DFT results

- Ni lattice-matched in-plane to an Au(100) substrate, 1 ML: r2SCAN+rVV10 work function Φ 4.52 eV, shortest distance between the first layer and substrate Au atoms 2.59 Å, Bader charge per atom in the first layer 0.28 e, absolute value of the Hirshfeld-projected spin moment per atom, top layer 0.93 μB, Ed − EF of the surface layer -1.48 eV
- In-substituted wurtzite Al0.83Sc0.17N (8.33% cation-site substitution), fully relaxed, single Al36Sc8In4N48 SQS: r2SCAN (remark: the same calculation in HSE06 missed its lab check) calculated E_gap (counting any defect levels) 3.75 eV
- diamond cubic Si [Fd-3m], substitutional N, q = +1: r2SCAN direction-independent on-site spring constant k of nitrogen 9.2 eV/Å²
- the gas-phase ion-pair formation e⁻ + GeHCl → GeH⁺ + Cl⁻ + e⁻: CCSD(T)//ωB97X-D3(BJ) (remark: not checked against measurements) thermochemical reaction threshold ΔE(0 K) 8.22 eV
- β-Si3N4(10-10) (NH2: 4.5 nm⁻², NH: 4.5 nm⁻²), band of the wag of NH2 bonded to Si (mixed with the motion of the slab's own bonds; Si-N stretch of NH2 bonded to Si; 6 modes per cell), A_cell = 1.3 nm²: r2SCAN+rVV10 (remark: not checked against measurements; less sure, as it couples to atoms that were held) IR intensity per cell from the dynamic dipole normal to the surface 180 km/mol
- a 3-atom Ta cluster on monolayer 1T-PtSe2, lowest form found, including any reaction with the surface: r2SCAN+rVV10 (remark: an atom lies within the surface; it reacts with the surface, and a lower structure may well be missing) closest Ta···Ta contact within the cluster 3.20 Å, d_min to surface Se 2.46 Å, Q_Bader of the cluster 5.15 e, total Hirshfeld spin moment of the cluster 0.0 μB, adhesion energy of the cluster to the support, without cluster relaxation energy (positive = attractive) 21.11 eV
- pristine rhodium (111) substrate, Si atom (bonded to 2 Cl, and to 3 Rh of the surface) of intact adsorbed SiCl2, θ = 1.01 nm⁻²: r2SCAN on r2SCAN+rVV10 geometries (remark: at best metastable, as a reacted form is lower) Q_Bader of Si (ground state) 1.95 e, Bader charge on core-ionised Si, counting the hole's positive charge 0.94 e, Bader electrons gained by the adsorbate upon core-hole creation (overestimates the charge transfer) 1.59
- MgO [Fm-3m], oxygen divacancy, charge 0, atom: Mg with 4 O at 2.10 to 2.12 Å, 2.1 Å from the defect: r2SCAN (remark: leaves out electrons in basins with no nucleus) QTAIM atomic charge of Mg in the ground state 1.58 e, Δq_Bader(Mg) relative to the pristine bulk -0.09 e